According to a collision-limit estimate on CCSD(T)//PBE0-D3(BJ), the gas-phase reaction SiH3(CH2tBu) → SiH3 + CH2tBu (remark: not checked against measurements) has a log10 of an upper bound on the high-pressure rate constant in s⁻¹ (200 °C) of -19.6, a log10 of an upper bound on the high-pressure rate constant in s⁻¹ (300 °C) of -12.8 and a log10 of an upper bound on the high-pressure rate constant in s⁻¹ (400 °C) of -8.0.
According to a collision-limit estimate on ωB97M(2)//PBE0-D3(BJ), the gas-phase reaction WCl5I → WCl5 + I (remark: not checked against measurements; spin-orbit coupling is treated only roughly) has a log10 of an upper bound on the high-pressure rate constant in s⁻¹ (200 °C) of 9.1, a log10 of an upper bound on the high-pressure rate constant in s⁻¹ (300 °C) of 10.4 and a log10 of an upper bound on the high-pressure rate constant in s⁻¹ (400 °C) of 11.4.
At the a collision-limit estimate on CCSD(T)//PBE0-D3(BJ) level, the gas-phase reaction InH2(OiPr) → InH(OiPr) + H (remark: not checked against measurements) shows a log10 of an upper bound on the high-pressure rate constant in s⁻¹ (200 °C) of -15.9, a log10 of an upper bound on the high-pressure rate constant in s⁻¹ (300 °C) of -10.3 and a log10 of an upper bound on the high-pressure rate constant in s⁻¹ (400 °C) of -6.3.
According to a collision-limit estimate on ωB97M(2)//PBE0-D3(BJ), the gas-phase reaction PF5 → PF4 + F (remark: not checked against measurements) has a log10 of an upper bound on the high-pressure rate constant in s⁻¹ (200 °C) of -41.6, a log10 of an upper bound on the high-pressure rate constant in s⁻¹ (300 °C) of -31.1 and a log10 of an upper bound on the high-pressure rate constant in s⁻¹ (400 °C) of -23.8.
At the a collision-limit estimate on CCSD(T)//PBE0-D3(BJ) level, the gas-phase reaction SiH3Ph → SiH3 + Ph (remark: not checked against measurements) shows a log10 of an upper bound on the high-pressure rate constant in s⁻¹ (200 °C) of -25.9, a log10 of an upper bound on the high-pressure rate constant in s⁻¹ (300 °C) of -18.1 and a log10 of an upper bound on the high-pressure rate constant in s⁻¹ (400 °C) of -12.6.
At the a collision-limit estimate on PBE0-D3(BJ) level, the gas-phase reaction ZrCp2H2 → ZrCp2H + H (remark: not checked against measurements) shows a log10 of an upper bound on the high-pressure rate constant in s⁻¹ (200 °C) of -13.2, a log10 of an upper bound on the high-pressure rate constant in s⁻¹ (300 °C) of -7.8 and a log10 of an upper bound on the high-pressure rate constant in s⁻¹ (400 °C) of -4.1.
At the a collision-limit estimate on ωB97M(2)//PBE0-D3(BJ) level, the gas-phase reaction [LaMe3]2 → 2 LaMe3 (remark: not checked against measurements) shows a log10 of an upper bound on the high-pressure rate constant in s⁻¹ (200 °C) of -6.9, a log10 of an upper bound on the high-pressure rate constant in s⁻¹ (300 °C) of -2.4 and a log10 of an upper bound on the high-pressure rate constant in s⁻¹ (400 °C) of 0.7.
According to a collision-limit estimate on r2SCAN-D4//PBE0-D3(BJ), the gas-phase reaction BH3(thf) → BH3 + THF (thf: tetrahydrofuran) (remark: not checked against measurements) has a log10 of an upper bound on the high-pressure rate constant in s⁻¹ (200 °C) of 7.6, a log10 of an upper bound on the high-pressure rate constant in s⁻¹ (300 °C) of 9.3 and a log10 of an upper bound on the high-pressure rate constant in s⁻¹ (400 °C) of 10.5.
At the a collision-limit estimate on ωB97M-V//PBE0-D3(BJ) level, the gas-phase reaction W(CO)5(SMe2) → W(CO)5 + Me2S (remark: not checked against measurements) shows a log10 of an upper bound on the high-pressure rate constant in s⁻¹ (200 °C) of 1.6, a log10 of an upper bound on the high-pressure rate constant in s⁻¹ (300 °C) of 4.6 and a log10 of an upper bound on the high-pressure rate constant in s⁻¹ (400 °C) of 6.7.
At the a collision-limit estimate on ωB97M(2)//PBE0-D3(BJ) level, the gas-phase reaction Zr(NMe2)(OMe)3 → Zr(NMe2)(OMe)2 + OMe (remark: not checked against measurements) shows a log10 of an upper bound on the high-pressure rate constant in s⁻¹ (200 °C) of -32.7, a log10 of an upper bound on the high-pressure rate constant in s⁻¹ (300 °C) of -23.7 and a log10 of an upper bound on the high-pressure rate constant in s⁻¹ (400 °C) of -17.3.
According to a collision-limit estimate on r2SCAN-D4//PBE0-D3(BJ), the gas-phase reaction ZrCl2(OH)2 → ZrCl2(OH) + OH (remark: not checked against measurements) has a log10 of an upper bound on the high-pressure rate constant in s⁻¹ (200 °C) of -39.2, a log10 of an upper bound on the high-pressure rate constant in s⁻¹ (300 °C) of -29.4 and a log10 of an upper bound on the high-pressure rate constant in s⁻¹ (400 °C) of -22.5.
At the a collision-limit estimate on CCSD(T)//PBE0-D3(BJ) level, the gas-phase reaction MgCl(OiPr) → MgCl + OiPr (remark: not checked against measurements) shows a log10 of an upper bound on the high-pressure rate constant in s⁻¹ (200 °C) of -27.0, a log10 of an upper bound on the high-pressure rate constant in s⁻¹ (300 °C) of -19.1 and a log10 of an upper bound on the high-pressure rate constant in s⁻¹ (400 °C) of -13.6.
At the a collision-limit estimate on ωB97M-V//PBE0-D3(BJ) level, the gas-phase reaction WCl4(OH)2 → WCl4(OH) + OH (remark: not checked against measurements) shows a log10 of an upper bound on the high-pressure rate constant in s⁻¹ (200 °C) of -11.0, a log10 of an upper bound on the high-pressure rate constant in s⁻¹ (300 °C) of -5.8 and a log10 of an upper bound on the high-pressure rate constant in s⁻¹ (400 °C) of -2.2.
At the a collision-limit estimate on CCSD(T)//PBE0-D3(BJ) level, the gas-phase reaction Ag(hfac)(N2) → Ag(hfac) + N2 (hfac: hexafluoroacetylacetonato) (remark: not checked against measurements; at the collision or kT/h limit) shows a log10 of an upper bound on the high-pressure rate constant in s⁻¹ (300 °C) of 13.1 and a log10 of an upper bound on the high-pressure rate constant in s⁻¹ (400 °C) of 13.1.
At the a collision-limit estimate on ωB97M-V//PBE0-D3(BJ) level, the gas-phase reaction Ti(tBu)4 → Ti(tBu)3 + tBu (remark: not checked against measurements) shows a log10 of an upper bound on the high-pressure rate constant in s⁻¹ (200 °C) of 0.3, a log10 of an upper bound on the high-pressure rate constant in s⁻¹ (300 °C) of 4.0 and a log10 of an upper bound on the high-pressure rate constant in s⁻¹ (400 °C) of 6.5.
At the a collision-limit estimate on r2SCAN-D4//PBE0-D3(BJ) level, the gas-phase reaction Nb(iPr)F4 → NbF4 + iPr (remark: not checked against measurements) shows a log10 of an upper bound on the high-pressure rate constant in s⁻¹ (200 °C) of -3.0, a log10 of an upper bound on the high-pressure rate constant in s⁻¹ (300 °C) of 0.9 and a log10 of an upper bound on the high-pressure rate constant in s⁻¹ (400 °C) of 3.7.